DFT results

Compound  Space group  System  Method  Enthalpy of formation [eV per atom]  experiment
Cs2ZrTi3O9  P63/m  -  r2SCANh  -3.2  -
YPd4AgHg  #65  -  r²SCAN  -0.5  -
W3B4  #115  -  r²SCAN  -0.2  -
Pa4N6Te  #139  -  r²SCAN  -2.0  -
Ca5Ge2Po2  #64  -  r²SCAN  -1.2  -
CsC4  Pmma  -  r2SCAN+rVV10  0.0  -
Hf6Pt8N3  #147  nonmagnetic calculation  r²SCAN  -1.1  -
hexagonal GaS  -  -  r²SCAN  -0.8  formation enthalpy = -50 kcal/mol (298 K)
TiRh3Al2  Cmme  -  r²SCAN  -1.1  -
SnTe  #62  -  vdW-DF3-opt2  -0.3  SnTe (Fm-3m): formation enthalpy = -60.7 kJ/mol, or -0.315 eV/atom (298 K)
double perovskite La2MgZrO6  -  -  r²SCAN  -3.6  -
K2Ga7Sn  #115  -  r2SCAN+rVV10  -0.2  -
ordered Hf0.5Zr0.5As  #187  -  r²SCAN  -1.2  -
TlBa2Ta3O10  #123  -  r2SCAN+rVV10  -3.1  -
Pd12Cu3Sn4  #176  -  r²SCAN  -0.4  -
LiCu3Co6O12  #162  -  r²SCAN  -1.2  -
Mg2MnGeO6  #148  -  r2SCAN+U  -2.4  -
Bi2MgCdZnBr12  #149  -  r²SCAN  -1.0  -
Mo8Re4PdSb2  #139  -  r²SCAN  0.1  -
BaIrSb2  #63  -  r2SCAN+rVV10  -0.8  -
Ag7Se2S2  #8  -  r²SCAN  -0.1  -
AgRhS2  #160  -  HSE  -0.5  -
VMoC  #62  -  r²SCAN  -0.4  -
Sc4ZrN5  P63/mmc  -  r²SCAN  -2.1  -
BaRhPdInPb  P4/nmm  -  r²SCAN  -0.5  -
Sc3Nb2InB8Sb  #156  -  r²SCAN  -0.8  -
LaMoO4Cl  #14  -  r²SCAN  -2.8  -
FeTaO4  P2/c  -  HSE  -2.5  -
Zr7RhCdIn  #123  -  GGA-PBEsol  -0.3  -
ordered K0.5Na0.5Ta0.5Nb0.5O3  #105  -  r²SCAN  -2.8  -
YNi4Sn  #65  -  r²SCAN  -0.4  -
Tl6Ti2O7  R-3  -  r2SCAN+rVV10  -1.8  -